The reaction [C2H3O2]* + HfCp2Me2 → Me* + [C2H3O2]Hf(C5H5)2Me (HfCp2Me2 = bis(cyclopentadienyl)dimethylhafnium) at a full inhibitor layer of acetic acid (bound by AcOH + NH2* → C2H3O2* + NH3; 4.3 per nm²) on a-Si₃N₄ with 4.3 NH₂/nm² and 4.3 NH/nm² (1.16 nm² surface unit cell, gas-phase pressure of 10 Pa) was studied in transition-state theory on rev-vdW-DF2//r2SCAN+rVV10 (remark: not checked against measurements; from a constrained structure, not a true saddle; its edge-sharing tetrahedra may be unusually reactive; one patch of a glass that a learned potential made; other bonds change too; the slab has a lower form; the true top may be higher; with estimated vibrations), where its log10 of the rate constant of the reaction from the adsorbed state in s⁻¹ (250 °C) equals -13.0.
Within transition-state theory on HSE06-D3(BJ)//r2SCAN+rVV10, the reaction O-H* + MoCl5 → O-MoCl4* + HCl at a full inhibitor layer of trimethoxy(propyl)silane (bound by Si(nPr)(OMe)3 + H* → SiC5H13O2* + CH4O; 2.8 per nm²) on amorphous SiO₂ with 4.1 OH per 100 Å² of surface (1.45 nm² surface unit cell, gas-phase pressure of 10 Pa) (remark: not checked against measurements; a higher saddle may lie on the way; one patch of a glass that a learned potential made; the slab has a lower form; with estimated vibrations) is found to have a log10 of the rate constant of the reaction from the adsorbed state in s⁻¹ (400 °C) of -10.9.
The reaction MoO2Cl2 → MoO2Cl* + Cl* at a full inhibitor layer of acetylacetone (enol) (bound by Hacac + OH* → C5H7O2* + H2O; 3.3 per nm²), less one molecule per cell, on amorphous HfO₂ with 6.7 OH per 100 Å² of surface (1.19 nm² surface unit cell, gas-phase pressure of 10 Pa) was studied in transition-state theory on ωB97M-V//r2SCAN+rVV10 (remark: not checked against measurements; from a constrained structure, not a true saddle; one patch of a glass that a learned potential made; the top may be a constrained point on the way into the layer; with estimated vibrations), where its log10 of the rate constant of the reaction from the adsorbed state in s⁻¹ (400 °C) equals 2.4.
Within transition-state theory on optB88-vdW//r2SCAN+rVV10, the reaction HfCl4 → HfCl3* + Cl* at a full inhibitor layer of ethanethiol (bound by EtSH → C2H5S* + ½ H2; 6.3 per nm²) on clean Ru(0001) (1.57 nm² surface unit cell, gas-phase pressure of 10 Pa) (remark: not checked against measurements; a higher saddle may lie on the way; from a constrained structure, not a true saddle; the inhibitors move aside, over an unknown barrier; with estimated vibrations) is found to have a log10 of the rate constant of the reaction from the adsorbed state in s⁻¹ (250 °C) of -18.3.
Within transition-state theory on rev-vdW-DF2//r2SCAN+rVV10, the reaction [CH2O]* + Hf(NMe2)4 → NMe2* + [CH2O]Hf(NMe2)3* (Hf(NMe2)4 = tetrakis(dimethylamido)hafnium) at a full inhibitor layer of trimethoxy(propyl)silane (bound by Si(nPr)(OMe)3 → SiC5H13O2* + CH2O* + ½ H2; 2.0 per nm²) on bare W(110) (1.48 nm² cell, gas at 10 Pa) (remark: not checked against measurements; an unconfirmed saddle; with estimated vibrations) is found to have a log10 of the rate constant of the reaction from the adsorbed state in s⁻¹ (250 °C) of -12.7.
The reaction Mo(CO)6 → Mo(CO)5* + CO at a full inhibitor layer of 1-octanethiol (bound by OctSH + OH* → C8H17S* + H2O; 4.5 per nm²), less one molecule per cell, on amorphous Al₂O₃ with 7.2 OH per 100 Å² of surface (1.11 nm² surface unit cell, gas-phase pressure of 10 Pa) was studied in transition-state theory on optB88-vdW//r2SCAN+rVV10 (remark: not checked against measurements; from a constrained structure, not a true saddle; one patch of a glass that a learned potential made; the slab has a lower form; with estimated vibrations), where its log10 of the rate constant of the reaction from the adsorbed state in s⁻¹ (250 °C) equals -28.8.